Simulation summary

Interstitial Sc in diamond cubic Si (Fd-3m) (net spin 2 μB at charge +1 and 3 μB at charge 0) was studied in HISS (remark: the spin is unsure; this method missed its lab check), where its (0/1+) defect level above the top of the valence band equals 1.21 eV and its donor ionization energy (0/1+) equals 0.21 eV. As measured, Si (Fd-3m) has a defect level below the conduction band of 0.21 eV (for Sc, donor, interstitial, DLTS).
Within DD-RSH-CAM, interstitial B in beta-Si3N4 (P63/m) (remark: a lower state may be missing; this method missed its lab check) is found to have a (2+/3+) defect level above the top of the valence band of 1.78 eV and a (2+/3+) defect level below the bottom of the conduction band of 5.10 eV.
Within hybrid DFT (HSE06), the complex formed by Sn incorporated on the In sublattice and N incorporated on the O sublattice in indium gallium zinc oxide (P2/m, no. 10) (chemically ordered cations, lowest-energy relaxed structure in each charge state) (remark: the pair may not be bound; not checked against measurements) is found to have a (0/1+) defect level above the top of the valence band of 0.97 eV, a rate of change with pressure of ET − EV for the (+1/0) level of -20 meV/GPa and a shift per unit pressure of the (+1/0) trap depth measured from the conduction band edge, EC − ET of 43 meV/GPa.
Within hybrid DFT (HSE06), Tc incorporated on the Hf sublattice in monoclinic hafnium dioxide (net magnetization 3 μB (q = 0), 2 μB (q = -1)) is found to have an acceptor ionization energy (1-/0) of 3.90 eV and a (1-/0) defect level below the bottom of the conduction band of 1.81 eV.
Within r2SCAN+rVV10 with spin–orbit coupling, the Re-on-Zr defect in suspended monolayer β-ZrNCl (remark: depends on the cell's size; such values missed their lab check) is found to have a (2-/1-) defect level above the top of the valence band of 3.42 eV, a (2-/1-) defect level below the bottom of the conduction band of -1.22 eV and an absolute (-1/-2) transition level (vacuum level = 0) of -3.53 eV.
Within G0W0@r2SCAN + r2SCAN relaxation energies, Ir on Zr's site in ZrSiO4 (I41/amd) (remark: spin-orbit coupling matters here, and is left out; less sure for a partly filled d or f shell; the host's gap may be too narrow; not converged with the cell's size; not checked against measurements) is found to have a (1+/2+) defect level above the top of the valence band of 0.76 eV, a (0/1+) defect level above the top of the valence band of 2.12 eV, an acceptor ionization energy (1-/0) of 2.90 eV and a (3-/1-) defect level above the top of the valence band of 5.36 eV.
Sn incorporated on the Mg sublattice in rutile magnesium difluoride was studied in DD-RSH-CAM (remark: the host's gap may be too wide), where its (0/2+) defect level above the top of the valence band equals 8.05 eV, its (0/2+) defect level below the bottom of the conduction band equals 6.15 eV, its acceptor ionization energy (1-/0) equals 12.18 eV, its (1-/0) defect level below the bottom of the conduction band equals 2.02 eV, its (2-/1-) defect level above the top of the valence band equals 12.91 eV and its (2-/1-) defect level below the bottom of the conduction band equals 1.30 eV.
Within r2SCAN+rVV10 with HSE06 band edges, Sr incorporated on the W sublattice in 2H-tungsten(IV) selenide (P63/mmc, no. 194) (remark: not converged with the cell's size) is found to have an acceptor ionization energy (1-/0) of 0.30 eV, a (1-/0) defect level below the bottom of the conduction band of 1.20 eV, a (2-/1-) defect level above the top of the valence band of 1.04 eV and a (2-/1-) defect level below the bottom of the conduction band of 0.46 eV.
Within r2SCAN+rVV10 on r2SCAN geometries, ruthenium interstitial in amorphous HfSiO4 (averaged over cells with only the lowest-energy site of each counted) (remark: not checked against measurements; a learned potential made the glass) is found to have a (3+/4+) defect level above the top of the valence band of 0.34 eV, a (2+/3+) defect level above the top of the valence band of 1.38 eV, a (1+/2+) defect level above the top of the valence band of 2.40 eV, a (0/1+) defect level above the top of the valence band of 2.80 eV and an acceptor ionization energy (1-/0) of 3.27 eV.
Na on Al's site in AlSb (F-43m) was studied in hybrid DFT (HSE06) (remark: spin-orbit coupling matters here, and is left out; may be too deep), where its acceptor ionization energy (1-/0) equals 0.35 eV, its (1-/0) defect level below the bottom of the conduction band equals 1.40 eV, its (2-/1-) defect level above the top of the valence band equals 0.72 eV and its (2-/1-) defect level below the bottom of the conduction band equals 1.04 eV.
Pt incorporated on the Mo sublattice in molybdenite (molybdenum(IV) sulfide) (P63/mmc, no. 194) was studied in DD-RSH-CAM (remark: spin-orbit coupling matters here, and is left out; less sure for a partly filled d or f shell), where its acceptor ionization energy (1-/0) equals 0.63 eV and its (1-/0) defect level below the bottom of the conduction band equals 0.83 eV.
C on B's site beside P on N's site in free-standing monolayer h-BN was studied in rev-vdW-DF2 (remark: such values missed their lab check), where its (0/1+) defect level above the top of the valence band equals 1.78 eV, its absolute (+1/0) transition level (vacuum level = 0) equals -4.19 eV, its acceptor ionization energy (1-/0) equals 4.43 eV and its absolute (0/-1) transition level (vacuum level = 0) equals -1.54 eV.
Zn incorporated on the Si sublattice in 3C-carborundum (F-43m, no. 216) (global-minimum configuration found for each charge state) was studied in hybrid DFT (HSE06) (remark: not checked against measurements), where its (2-/1-) defect level above the top of the valence band equals 1.34 eV, its rate of change with pressure of ET − EV for the (-1/-2) level equals 3 meV/GPa and its shift per unit pressure of the (-1/-2) trap depth measured from the conduction band edge, EC − ET equals -5 meV/GPa.
S-substitutional Si in freestanding ML 2H-WS2 was studied in hybrid DFT (HSE06) (remark: such values missed their lab check), where its (0/1+) defect level above the top of the valence band equals -0.19 eV, its donor ionization energy (0/1+) equals 2.56 eV, its absolute (+1/0) transition level (vacuum level = 0) equals -6.31 eV, its acceptor ionization energy (1-/0) equals 0.92 eV, its (1-/0) defect level below the bottom of the conduction band equals 1.44 eV and its absolute (0/-1) transition level (vacuum level = 0) equals -5.19 eV.
C at an interstitial site in fluorite calcium difluoride was studied in r2SCAN with HSE06 band edges (remark: a lower state may be missing; the host's gap may be too narrow), where its (2-/1-) defect level above the top of the valence band equals 7.25 eV and its (2-/1-) defect level below the bottom of the conduction band equals 2.20 eV.
Bi at the Se site of monolayer SnSe in its puckered, phosphorene-type phase (free-standing) was studied in r2SCAN+rVV10 (remark: an unsure charge correction; such values missed their lab check), where its (1+/2+) defect level above the top of the valence band equals -0.20 eV, its (1+/2+) defect level below the bottom of the conduction band equals 1.59 eV and its absolute (+2/+1) transition level (vacuum level = 0) equals -4.85 eV.
Within r2SCAN with HSE06 band edges, Ti at an interstitial site in beta-moly disilicide (remark: an unsure finite-size correction; a lower state may be missing; less sure for a partly filled d or f shell; a charge may not be stable; this method missed its lab check) is found to have a (0/2+) defect level above the top of the valence band of 0.21 eV and a (0/2+) defect level below the bottom of the conduction band of 0.33 eV.
Within hybrid DFT (HSE06), Ag incorporated on the Si sublattice in alpha-quartz silicon(IV) oxide (global-minimum configuration found for each charge state) (remark: not checked against measurements) is found to have a (2-/1-) defect level above the top of the valence band of 4.58 eV.
Interstitial Cr in alpha-AlF3 (R-3c) was studied in hybrid DFT (HSE06) (remark: a lower state may be missing; less sure for a partly filled d or f shell; the host's gap may be too narrow; the guest may have taken a host atom's site; this method missed its lab check), where its (2+/3+) defect level above the top of the valence band equals 3.22 eV, its (2+/3+) defect level below the bottom of the conduction band equals 7.32 eV, its (1-/1+) defect level above the top of the valence band equals 9.37 eV and its (1-/1+) defect level below the bottom of the conduction band equals 1.17 eV.
Ir on Zr's site in monoclinic ZrO2 (P21/c) was studied in G0W0@r2SCAN + r2SCAN relaxation energies (remark: spin-orbit coupling matters here, and is left out; less sure for a partly filled d or f shell; the host's gap may be too narrow; not converged with the cell's size; not checked against measurements), where its acceptor ionization energy (1-/0) equals 2.70 eV and its (3-/1-) defect level above the top of the valence band equals 4.38 eV.
Within hybrid DFT (HSE06), Os incorporated on the Al sublattice in wurtzite aluminium nitride (P63mc, no. 186) (global-minimum configuration found for each charge state) (remark: not checked against measurements) is found to have an acceptor ionization energy (1-/0) of 3.84 eV, a rate of change with pressure of ET − EV for the (0/-1) level of 11 meV/GPa and a shift per unit pressure of the (0/-1) trap depth measured from the conduction band edge, EC − ET of 33 meV/GPa.
Within rev-vdW-DF2, F adatom on a freestanding 2H-MoTe2 monolayer (remark: such values missed their lab check) is found to have a (0/1+) defect level above the top of the valence band of 0.20 eV, a donor ionization energy (0/1+) of 0.91 eV, an absolute (+1/0) transition level (vacuum level = 0) of -4.88 eV, an acceptor ionization energy (1-/0) of 0.36 eV, a (1-/0) defect level below the bottom of the conduction band of 0.75 eV and an absolute (0/-1) transition level (vacuum level = 0) of -4.72 eV.
Within hybrid DFT (HSE06), C at an interstitial site in zinc-blende cadmium(II) sulfide (remark: a lower state may be missing; this method missed its lab check) is found to have a (1+/3+) defect level above the top of the valence band of 0.93 eV, a (1+/3+) defect level below the bottom of the conduction band of 1.18 eV, a (0/1+) defect level above the top of the valence band of 1.51 eV and a donor ionization energy (0/1+) of 0.59 eV.
ruthenium interstitial in amorphous HfAl2O5 (averaged over cells with only the lowest-energy site of each counted) was studied in r2SCAN+rVV10 on r2SCAN geometries (remark: not checked against measurements; a learned potential made the glass), where its (3+/4+) defect level above the top of the valence band equals 0.57 eV, its (2+/3+) defect level above the top of the valence band equals 1.48 eV, its (0/2+) defect level above the top of the valence band equals 2.79 eV and its acceptor ionization energy (1-/0) equals 3.47 eV.